Simulation summary

We ran PET-OMat-S (machine-learned potential) on hexagonal Mg2RhAl3 intermetallic (space group P6_3/mmc) and found that its bulk modulus is 93 GPa.

When trigonal aluminum indium tungsten oxide (AlInWO6) (space group P312) (biaxially strained by -2% in the (10-10) plane) is calculated with DFT-r2SCAN, the static permittivity is 25.1.

We ran DFT-PBEsol on trigonal copper indium antimonide (Cu2InSb2) (space group P-3m1) (remark: without LO-TO splitting) and found that its top optical phonon is 200 cm-1.

When cubic MgTi2Ir intermetallic (space group Fm-3m) is calculated with PET-OMAD-S (machine-learned potential), the energy of formation is -0.35 eV/atom.

We ran DFT-r2SCAN on orthorhombic gallium scandium indium nitride (GaScIn2N4) (space group Cmmm) and found that its volume is 11.6 Å³/atom.

When tetragonal scandium chromium gold carbide (Sc2CrAuC) (space group P4/mmm) (under 4 GPa pressure) is calculated with PET-OMat-S (machine-learned potential), the volume is 15.5 Å³/atom.

We ran DFT-HSE06 on LiCd2GaS4 (space group I-42m) (-1.5% biaxial strain in the (001) plane) (remark: doubtful: two programs disagree under PBEsol) and found that its shortest distance from S to its first shell of neighbours is 2.289 Å.

When orthorhombic TiCoIrAl intermetallic (space group Pmmm) is calculated with DFT (LDA) (remark: doubtful: the run may have ended in a false, metastable or unconverged electronic or spin state), the net moment is 0.00 μB/atom.